Within DD-PBE0 on HSE06 geometries, the $\mathrm{V_{B}}$ defect in boron nitride (BN) in F$\bar{4}$3m, No. 216 (charge -2, spin 1/2, about C3v symmetry, nucleus: B with 4 N at 1.48 to 1.61 Å, 4.02 Å from the atom with the most spin, mean of 3 alike) is found to have an isotropic ¹¹B hyperfine coupling constant of 0.26 MHz, a ¹¹B anisotropic hyperfine constant b (A∥ = a + 2b) of 0.72 MHz, a boron-11 quadrupole coupling constant (QCC) of -1.28 MHz and a site spin magnetisation (Voronoi-cell integration) of 0.003 electrons.